When a Rh substitutional on C in zinc-blende SiC (charge +1, no free-carrier scattering, 1e20 defects/cm³) is calculated with PBEsol (partly with r2SCAN force constants) + T-matrix and Boltzmann transport (remark: the same calculation in r2SCAN missed its lab check on dopants that give free carriers; from a small supercell, whose images affect the defect strongly), the mode-averaged phonon scattering rate at 2 THz due solely to defect-induced mass disorder is 1.0 ns⁻¹, the mode-averaged phonon scattering rate at 3 THz due solely to defect-induced mass disorder is 8.2 ns⁻¹, the mode-averaged phonon scattering rate at 4 THz due solely to defect-induced mass disorder is 59 ns⁻¹, the mode-averaged phonon scattering rate at 6 THz due solely to defect-induced mass disorder is 270 ns⁻¹, the mode-averaged phonon scattering rate at 8 THz due solely to defect-induced mass disorder is 80 ns⁻¹ and the mode-averaged phonon scattering rate at 12 THz due solely to defect-induced mass disorder is 82 ns⁻¹.